First-principles data

Within r²SCAN+rVV10, the reaction [CH3O3S]* + Ru(tmm)(CO)3 → [CH3O3S]Ru(tmm)(CO)2* + CO (Ru(tmm)(CO)3 = tricarbonyl(trimethylenemethane)ruthenium) at a full inhibitor layer of methanesulfonic acid (bound by MeSO3H → CH3SO3* + ½ H2; 5.6 per nm²), less one molecule per cell, on pristine (100) surface of TiN (simulation cell cross-section 1.78 nm²) (remark: not checked against measurements; its electronic state is in doubt) is found to have an adsorbed-product state energy with respect to the isolated reactants of 0.16 eV.
The reaction MoO2Cl2 → MoO2Cl* + Cl* at a full inhibitor layer of iodoethane (bound by EtI → C2H5* + I*; 2.6 per nm²) on bare molybdenum(110) (simulation cell cross-section 1.54 nm²) was studied in r²SCAN+rVV10 (remark: not checked against measurements; the inhibitors move aside, over an unknown barrier), where its adsorbed-product state energy with respect to the isolated reactants equals -3.40 eV.
The reaction [C4H9S]* + Ru(tmm)(CO)3 → [C4H9S]Ru(tmm)(CO)2* + CO (Ru(tmm)(CO)3 = tricarbonyl(trimethylenemethane)ruthenium) at a full inhibitor layer of butanethiol (bound by BuSH + F* → C4H9S* + HF; 4.2 per nm²) on amorphous HfO₂ surface with 6.7 F atoms per nm² (simulation cell cross-section 1.19 nm²) was studied in rev-vdW-DF2//r²SCAN+rVV10 (remark: not checked against measurements; one patch of a glass that a learned potential made; the slab has a lower form), where its adsorbed-product state energy with respect to the isolated reactants equals 1.41 eV and its reaction energy between isolated reactants and isolated products equals 1.57 eV.
Within rev-vdW-DF2//r²SCAN+rVV10, the reaction O-H* + MoO2Cl2 → O-MoO2Cl* + HCl at a full inhibitor layer of pyridine (bound by pyridine → C5H4N* + H*; 2.0 per nm²) on amorphous MoO₃ with 4.1 OH/nm² (model of the native oxide on Mo) (simulation cell cross-section 1.46 nm²) (remark: not checked against measurements; a structure isn't fully relaxed; its electronic state is in doubt; one patch of a glass that a learned potential made) is found to have a reaction energy between isolated reactants and isolated products of -0.52 eV.
Within rev-vdW-DF2//r²SCAN+rVV10, the reaction C6H11O* + H2O → C6H12O + OH* at a full inhibitor layer of 3-hexyne (bound by hexyne + H* → C6H11*; 2.8 per nm²) on (0001) surface of wurtzite CoO bearing 5.7 bridging OH groups per square nanometre, representing cobalt native oxide (simulation cell cross-section 1.40 nm²) (remark: r2SCAN+rVV10 missed its lab check on layers' densities and losses; this method nearly closes the oxide's gap) is found to have an adsorbed-product state energy with respect to the isolated reactants of 0.13 eV, a reaction energy between isolated reactants and isolated products of 0.69 eV and a desorption energy of the gaseous by-product of 0.57 eV.
Within ωB97M-V//r²SCAN+rVV10, the reaction CoCp(CO)2 → Co(C5H5)(CO)* + CO (CoCp(CO)2 = dicarbonyl(cyclopentadienyl)cobalt) at a full inhibitor layer of (dimethylamino)trimethylsilane (bound by SiMe3(NMe2) + H* → SiC3H9* + C2H7N; 2.8 per nm²), less one molecule per cell, on amorphous SiO₂ surface bearing 4.1 OH groups per nm² (simulation cell cross-section 1.45 nm²) (remark: not checked against measurements; one patch of a glass that a learned potential made; the slab has a lower form) is found to have an adsorbed-product state energy with respect to the isolated reactants of 0.90 eV and a reaction energy between isolated reactants and isolated products of 0.90 eV.
The reaction C8H20NSi* → CH2* + C7H18NSi* at a full inhibitor layer of butyl(dimethylamino)dimethylsilane (bound by SiMe2(nBu)(NMe2) → SiC8H20N* + ½ H2; 1.3 per nm²) on bare Cu(111) (1.48 nm² cell) was studied in optB88-vdW//r²SCAN+rVV10 (remark: r2SCAN+rVV10 missed its lab check on layers' densities and losses; other bonds change too; the products may lie far above their lowest places), where its E_rxn, adsorbed final state equals 1.21 eV.
The reaction [C6H6N]* + HfI4 → I* + [C6H6N]HfI3* at a full inhibitor layer of aniline (bound by aniline → C6H6N* + ½ H2; 2.7 per nm²) on bare tungsten(110) (simulation cell cross-section 1.48 nm²) was studied in optB88-vdW//r²SCAN+rVV10 (remark: not checked against measurements), where its adsorbed-product state energy with respect to the isolated reactants equals -1.36 eV.
Within rev-vdW-DF2//r²SCAN+rVV10, the reaction Si-H* + MoF6 → Si-MoF5* + HF on 4H-SiC(0001) surface with each outermost Si atom capped by a single H (simulation cell cross-section 0.98 nm²) (remark: not checked against measurements; on the hexagonally stacked one of this polytype's two terraces) is found to have an adsorbed-product state energy with respect to the isolated reactants of 1.53 eV, a reaction energy between isolated reactants and isolated products of 1.72 eV and a desorption energy of the gaseous by-product of 0.18 eV.
Within optB88-vdW//r²SCAN+rVV10, the reaction N-H* + HfCl4 → N-HfCl3* + HCl on β-Si₃N₄(0001) terminated with 6.0 Cl/nm² and 6.0 NH/nm² (simulation cell cross-section 1.50 nm²) (remark: not checked against measurements) is found to have an adsorbed-product state energy with respect to the isolated reactants of 1.63 eV, a reaction energy between isolated reactants and isolated products of 1.83 eV and a desorption energy of the gaseous by-product of 0.20 eV.
Within r²SCAN+rVV10, the reaction [C4H9S]* + TiI4 → I* + [C4H9S]TiI3 at a full inhibitor layer of butanethiol (bound by BuSH → C4H9S* + ½ H2; 5.7 per nm²) on bare Ru(0001) (1.57 nm² cell) (remark: not checked against measurements) is found to have an adsorbed-product state energy with respect to the isolated reactants of 0.22 eV and a reaction energy between isolated reactants and isolated products of 0.72 eV.
Within HSE06-D3(BJ)//r²SCAN+rVV10, the reaction N-H* + MoCl5 → N-MoCl4* + HCl on Si(100)-(2×1) with one Si–NH₂ and one Si–H per dimer and all Si–NH₂ sites along the same edge of the row (simulation cell cross-section 1.18 nm²) (remark: not checked against measurements; other bonds change too; the adsorbed by-product has given its proton to another atom) is found to have an adsorbed-product state energy with respect to the isolated reactants of -2.19 eV.
The reaction Ru(chd)(CO)3 → Ru(CO)3* + chd* (Ru(chd)(CO)3 = tricarbonyl(1,3-cyclohexadiene)ruthenium) on bare Co(0001) (0.84 nm² cell) was studied in rev-vdW-DF2//r²SCAN+rVV10 (remark: not checked against measurements), where its ΔEr for forming the adsorbed products from the non-interacting reactants, with the surface annealed equals -2.58 eV.
Within RPBE//r²SCAN+rVV10, the reaction RuCpEt(CO)2 → Ru(C5H5)(CO)2* + Et* (RuCpEt(CO)2 = dicarbonyl(cyclopentadienyl)(ethyl)ruthenium) on model ruthenium native oxide, disordered RuO₂ on Ru(0001), OH density 3.8 per nm² (simulation cell cross-section 1.57 nm²) (remark: not checked against measurements; its electronic state is in doubt; one patch of a glass that a learned potential made) is found to have a ΔEr for forming the adsorbed products from the non-interacting reactants, with the surface annealed of 1.94 eV.
The reaction Ge-H* + Ru(tmm)(CO)3 → Ge-Ru(CO)3(tmm·H)* (Ru(tmm)(CO)3 = tricarbonyl(trimethylenemethane)ruthenium) on Ge(100)-(2×1) with H-Ge-Ge-H surface dimers (one H per dimer atom) (simulation cell cross-section 1.28 nm²) was studied in r²SCAN+rVV10 (remark: not checked against measurements), where its adsorbed-product state energy with respect to the isolated reactants equals -1.18 eV.
The reaction HfCl4 → HfCl3* + Cl* at a full inhibitor layer of (dimethylamino)trimethylsilane (bound by SiMe3(NMe2) → SiC5H14N* + H*; 2.7 per nm²), less one molecule per cell, on bare CoSi2(111), ending in a Si-Co-Si trilayer (1.10 nm² cell) was studied in optB88-vdW//r²SCAN+rVV10 (remark: not checked against measurements), where its adsorbed-product state energy with respect to the isolated reactants equals -0.86 eV.